Simulation summary

| crystal | system | method | remark | mean bond length in cation layer 1 (counted from the surface, mean of both faces) [Å] | mean bond length in cation layer 2 (counted from the surface, mean of both faces) [Å] | mean bond length in cation layer 3 (counted from the surface, mean of both faces) [Å] |
|---|---|---|---|---|---|---|
| slab model of the orthorhombic Pca21 ZrO₂ (010) surface (free-standing, 6 cation layers) | bulk P along [001], H₂O surface density of 1 per 27 Å² on each of the two faces | r2SCAN+rVV10 | not checked against measurements | 2.115 | 2.149 | 2.152 |